wurtzite aluminium nitride, Sr_Al center, charge +2, spin 3/2, about Cs symmetry, nucleus: Al with 4 N at 1.84 to 1.91 Å, 1.91 Å from the atom with the most spin, mean of 4 alike by DD-PBE0 on HSE06 geometries (remark: the ground state is unsure; the sign means little, as η is near 1) => ²⁷Al nuclear quadrupole coupling constant (NQCC) -6.61 MHz
wurtzite GaN in P63mc, F on N's site next to Sn on Ga's site, charge +1, C1 but nearly Cs symmetry by RPBE at r2SCAN's lattice => average F–Ga bond length over 2 bonds to the defect F 2.045 angstrom
wet hydrolysis step breaking the Si–C bond of SiF3–CH2NH2, a low-k film cluster model with or without prior plasma exposure, pure water, 3 explicit water molecules added, via the associative pathway by ωB97M-V/SMD//B3LYP-D4 (remark: this method missed its lab check) => E_el(product complex) − E_el(separated reactants) -221.8 kJ mol⁻¹
molybdenum monocarbide (MoC) in P-6m2, no. 187, Ti_Mo center by r2SCAN (remark: not checked against measurements) => solution energy of Ti relative to bulk Ti and bulk Mo -0.03 eV
Cs adatom on a free-standing 1T-PtSe2 monolayer with a nearest-neighbour Se divacancy across the layer, one vacancy in the top and one in the bottom face, at its adsorption site by r2SCAN+rVV10 (remark: this method missed its lab check) => distance of the atom from the monolayer mid-plane 3.15 angstrom
molybdenum (Mo) in Im-3m, no. 229, H-P pair (interstitial H and P on Mo's site), 108 atoms in the defect-free supercell by r2SCAN (remark: not checked against measurements) => E_bind for the most energetically favourable geometry found (positive if bound) 0.055 eV
IGZO (ZnInGaO4) in R3m, no. 160, Gd_Zn center, ordered structure, +1 charge state by HSE06 (remark: its small supercell probably lowers the symmetry) => minimum principal value of the onsite force-constant tensor Φ_ii of the gadolinium atom 19.5 eV/Å², intermediate principal value of the onsite force-constant tensor Φ_ii of the gadolinium atom 19.5 eV/Å², on-site force constant of Gd along the stiffest direction 22.3 eV/Å²
OH-terminated α-cristobalite SiO2(101) bearing 4.9 single Si–OH groups per square nanometer, Si atom (in C3H9ClSbSeSi; bonded to 3 C and Se) of the adsorbed product of the step O-SbCl2* + Se(SiMe3)2 → O-SbCl(Se(SiMe3))* + SiMe3Cl (earlier: SbCl3 binds at O-H and loses Cl as HCl), coverage 0.61 × 10¹⁴ cm⁻² by PBEsol ΔSCF on r2SCAN+rVV10 geometries (remark: not checked against measurements; the product may have lower forms; less sure, as electrons probably drifted into a level that the hole pulls down) => core-level Si 2p3/2 binding-energy shift (relative to Si bonded to 3 C and Se in gaseous Se(SiMe3)2) -0.10 eV
RuH* + H* → Ru* + H2* over the Al/Ru-terminated RuAl (110) surface by r2SCAN+rVV10//rev-vdW-DF2 (remark: this method puts whole depositions too far uphill; the slab's lower magnetic state isn't used) => energy change of the surface reaction, each species adsorbed on its own 0.26 eV
H-transfer step from adsorbed RhH(CO)4 to the Rh(111) surface, RhH(CO)4* → Rh(CO)4* + H* by rev-vdW-DF2 (remark: this method missed its lab check; a bond is so stretched that an adsorbate may be little more than its pieces; it probably has a faster way to split) => activation energy (E_a) relative to the adsorbed reactant state 0.04 eV
the gas-phase abstraction Ta(CH3)3Cl2 + O → Ta(CH2)(CH3)2Cl2 + OH by transition-state theory with Eckart tunneling on r2SCAN-D4//ωB97X-D3(BJ) (remark: not checked against measurements; in ωB97M-V at 300 °C it's limited by collisions, so only an upper bound; overstated, as the saddle lies below the reactants; the pair may be trapped as a complex) => log10 k at 100 °C (high-pressure limit, k in cm³ molecule⁻¹ s⁻¹) -9.2, log10 k at 200 °C (high-pressure limit, k in cm³ molecule⁻¹ s⁻¹) -9.2, log10 k at 300 °C (high-pressure limit, k in cm³ molecule⁻¹ s⁻¹) -9.2, log10 k at 400 °C (high-pressure limit, k in cm³ molecule⁻¹ s⁻¹) -9.1
hafnium zirconate (HfZrO4) in Pc, no. 7, N_O-Ta_Hf pair, polar orthorhombic phase, Hf and Zr in alternate (001) planes, charge -1, spin 1/2, on the O site with 2 Hf and 2 Zr at a mean 2.19 Å, about C1 symmetry, nucleus: Hf with 7 O at 2.03 to 2.29 Å, 3.82 Å from the atom with the most spin by r2SCAN on HSE06 geometries (remark: hardly checked against measurements for such a metal; the isotropic part lacks core polarization) => ¹⁷⁷Hf Fermi contact hyperfine interaction 2.25 MHz, dipolar ¹⁷⁷Hf hyperfine coupling constant T (A∥ = a_iso + 2T) 0.45 MHz
osmium (Os) in P6_3/mmc, no. 194, vacancy-mediated Mg diffusion, substitutional on the Os site, paired with V_Os by RPBE on r2SCAN geometries (remark: the same calculation in r2SCAN missed its lab check on differences between solutes) => intrinsic diffusion activation energy (equilibrium vacancies) 5.68 eV, Q at fixed vacancy concentration 2.60 eV
inward diffusion of Cl at the Si-terminated NbSi2(10-12) surface, 1.0 Cl atoms/nm², from its most stable site up to 2.15 Å deep to that 2.15 to 4.3 Å deep by BEEF-vdW on rescaled rev-vdW-DF2 geometries (remark: not checked against measurements; a host atom moved far off its site; metastable, as a structure with a displaced host atom lies over 1 eV lower; the saddle leads to a state with a displaced host atom; not the effective barrier, as the route passes a lower minimum that would trap the atom) => saddle-point energy relative to the initial site, ZPE not included 1.39 eV
gaseous Ru(CO)(PMe3), name: carbonyl(trimethylphosphine)ruthenium by G0W0@ωB97X-D3(BJ)//ωB97X-D3(BJ) (remark: not checked against measurements; a ground state's spin is unsure) => BE of occupied level 7 (levels counted from the highest, degeneracies grouped) 13.7 eV, BE of occupied level 8 (levels counted from the highest, degeneracies grouped) 13.7 eV, BE of occupied level 9 (levels counted from the highest, degeneracies grouped) 13.7 eV, BE of occupied level 10 (levels counted from the highest, degeneracies grouped) 13.9 eV, BE of occupied level 11 (levels counted from the highest, degeneracies grouped) 14.4 eV, BE of occupied level 12 (levels counted from the highest, degeneracies grouped) 15.0 eV
the gas-phase dissociative electron attachment e⁻ + Mg(SiMe3)2 → Mg(SiMe3) + SiMe3⁻ by B2GP-PLYP-D3(BJ)//ωB97X-D3(BJ) (remark: not checked against measurements) => 0 K thermochemical threshold energy 1.47 eV
a Si vacancy near the interface of SiO2 on Si0.5Ge0.5(001) strained to Si, 0.6 Å into the amorphous SiO2 from interface 1, at a site bonded to 1 Ge + 2 O + 1 Si, Fermi level at the VBM of Si0.5Ge0.5, against Si by HSE06 (remark: one site in one model; its rebonding leaves an atom further out short of a bond; not converged with the cell's size; not checked against measurements) => formation energy for a defect charge of 0 1.65 eV, formation energy for a defect charge of -1 1.71 eV, formation energy for a defect charge of -2 2.34 eV
bixbyite In2O3 in Ia-3, Re on In's site, on the In site with 6 O neighbours at a mean 2.19 Å, net spin 1 μB at charge +3 and 2 μB at charge +2 by HSE06 (remark: the host also self-traps holes; such values missed their lab check) => emission linewidth at 0 K for hole capture by the +2 charge state 0.47 eV
polar o-HfO2 co-doped on the cation sublattice with Ca (6.25%) and W (6.25%), stress-free, single Hf28Ca2W2O64 special quasirandom structure, lowest-barrier path found without constraints for polarization reversal in 32 formula units by PBEsol (remark: not checked against measurements) => polarization switching barrier 35.1 meV per formula unit
neutral hydrolysis of the Hf–N bond of HfF3-NHHf(OH)3 (a model cluster for the oxidized hafnium nitride surface) in water, hydrolysis in pure water, 3 additional explicit water molecules by ωB97M-V/SMD//B3LYP-D4 (remark: this method missed its lab check; the change with temperature is unreliable; the metal has fewer neighbors than in many solids, so may react far more easily than its film; the metal may hold too few waters; ωB97M-V's barriers on metals are below measured ones; forms with a further bridge, which can be much lower, were left out) => activation free energy at 80 °C (largest rise from the reactants or any earlier minimum) 59.2 kJ mol⁻¹, log10 of the pseudo-first-order Eyring rate constant per bond in s⁻¹ at 80 °C in pure water 4.1, activation free energy at 160 °C (largest rise from the reactants or any earlier minimum) 57.8 kJ mol⁻¹, log10 of the pseudo-first-order Eyring rate constant per bond in s⁻¹ at 160 °C in pure water 6.0
oxidation of the Ga–As bond in the GaAs cluster model Ga(OH)2(H2O)-AsH2 by H2O2 in aqueous solution, 1 further explicit water, etchant at 1 mol/L, a third alternative to the lowest path found, one-step oxidation by PBE0-D3(BJ)/SMD//B3LYP-D4 (remark: this method missed its lab check; a closed shell was kept, though an open one is lower; the metal has fewer neighbors than in many solids, so may react far more easily than its film; the metal may hold too few waters; ωB97M-V's barriers on metals are below measured ones) => activation free energy at 25 °C (largest rise from the reactants or any earlier minimum) 113.3 kJ mol⁻¹
aqueous cleavage of the Sn-O bond of Sn(OH)3-OSn(OH)2CH3 (a cluster model of a tin-oxo resist) by acid hydrolysis with H3O⁺, extra explicit H2O: 3, etchant: 1 mol/L, reaction type: hydrolysis by ωB97M-V/SMD//B3LYP-D4 (remark: this method missed its lab check; the change with temperature is unreliable; the metal has fewer neighbors than in many solids, so may react far more easily than its film; the metal may hold too few waters; ωB97M-V's barriers on metals are below measured ones; forms with a further bridge, which can be much lower, were left out) => activation free energy at 80 °C (largest rise from the reactants or any earlier minimum) 36.7 kJ mol⁻¹, common logarithm of the transition-state theory (TST) rate per bond per second in 1 molar etchant at 80 °C 7.4, activation free energy at 160 °C (largest rise from the reactants or any earlier minimum) 39.4 kJ mol⁻¹, common logarithm of the transition-state theory (TST) rate per bond per second in 1 molar etchant at 160 °C 8.2
monoclinic hafnium dioxide in P2_1/c, no. 14, F_O-Mg_Hf pair, charge 0, spin 1/2, on the O site with 3 Hf at a mean 2.08 Å, about C1 symmetry, nucleus: Hf with 7 O at 2.03 to 2.22 Å, 2.17 Å from the atom with the most spin by r2SCAN on HSE06 geometries (remark: this charge is never the stable one; the isotropic part lacks core polarization) => ¹⁷⁷Hf Fermi contact hyperfine interaction -19.1 MHz, dipolar ¹⁷⁷Hf hyperfine coupling constant T (A∥ = a_iso + 2T) -0.74 MHz
zinc-blende gallium(III) arsenide, Sn_Ga-Va_As pair, most stable geometry for each charge state by HSE06 => hydrostatic strain-induced shift in formation energy for charge state q = 0 at ΔV/V = -1.5% -62 meV, hydrostatic strain-induced shift in formation energy for charge state q = 0 at ΔV/V = +1.5% 42 meV, strain-induced change in formation energy of the defect in charge state 0, most favourable orientation, (001) biaxial strain of +2% -67 meV, ΔE_form (-1% strain, uniaxial stress ∥ [110], q = 0, most stable orientation) -133 meV, ΔE_form (+1% strain, uniaxial stress ∥ [110], q = 0, most stable orientation) -28 meV